Computed values

r²SCAN with a full core hole predicts that an O atom (neighbours Zn at 1.94 Å (which has 4 O), In at 2.05 Å (5 O), In at 2.06 Å (5 O)) in melt-quenched amorphous InGaZnO4 (quench rate 270 K/ps) (quenched, defect-free, sample ID 2, 1 eV broadening applied, energy calibrant: measured ZnO peak) (remark: not checked against measurements; a learned potential made the glass) has a peak cross-section of the O K-edge absorption (1st of 4 peaks) of 0.72 Mb, a peak cross-section of the O K-edge absorption (2nd of 4 peaks) of 0.83 Mb, a peak cross-section of the O K-edge absorption (3rd of 4 peaks) of 0.48 Mb and a peak cross-section of the O K-edge absorption (4th of 4 peaks) of 0.45 Mb.